Simulation summary

HfSe2 (P63/mmc) by PBE+D3(BJ) → E_form -1.2 eV/atom
AgAl5S8 (F-43m) by PET-MAD-S 1.6 (machine-learned potential) → E_form -1.2 eV/atom
AgBi2 (R-3m) by DFT (PBE) → E_form 0.1 eV/atom
ordered RuGe0.25Si0.75 (R3) by DFT (r2SCAN) → E_form -0.6 eV/atom